{"formula": "CaLaFeO4", "sg": "P4/nmm", "xc": "r2SCAN+U+rVV10", "D_calc [g/cm^3]": 5.46, "energy relative to the most stable decomposition products [meV atom⁻¹]": 65}
{"formula": "Sc₃Co₂Si₃", "sg": "Cmcm", "xc": "DFT (r2SCAN)", "D_calc [g/cm^3]": 4.49, "energy relative to the most stable decomposition products [meV atom⁻¹]": 4, "cohesive energy (E_coh) [eV atom⁻¹]": 5.25, "D(E_F) [per eV per atom]": 0.40}
{"formula": "YHgTl", "sg": "P3̄m1", "xc": "DFT (r2SCAN)", "D_calc [g/cm^3]": 10.61, "energy relative to the most stable decomposition products [meV atom⁻¹]": 5, "cohesive energy (E_coh) [eV atom⁻¹]": 2.65, "D(E_F) [per eV per atom]": 0.17}
{"formula": "Mg2CoO3", "sg": "Immm", "xc": "r2SCAN+U", "D_calc [g/cm^3]": 4.56, "energy relative to the most stable decomposition products [meV atom⁻¹]": 1}
{"formula": "CoO₂", "sg": "Pnma", "xc": "r2SCAN+rVV10", "D_calc [g/cm^3]": 5.62, "energy relative to the most stable decomposition products [meV atom⁻¹]": 27, "cohesive energy (E_coh) [eV atom⁻¹]": 4.72, "D(E_F) [per eV per atom]": 0.08}
{"formula": "Ca₄NiO₅", "sg": "P2₁/m", "xc": "r2SCAN+U", "D_calc [g/cm^3]": 3.90, "energy relative to the most stable decomposition products [meV atom⁻¹]": 52}
{"formula": "C₆H₃N₂Cl", "sg": "P1", "xc": "r2SCAN+D4", "D_calc [g/cm^3]": 1.55, "energy relative to the most stable decomposition products [meV atom⁻¹]": 520}
{"formula": "MgFe₃O₂(PO₄)₂", "sg": "P2₁/c", "xc": "r2SCAN+U", "D_calc [g/cm^3]": 3.87, "energy relative to the most stable decomposition products [meV atom⁻¹]": 13}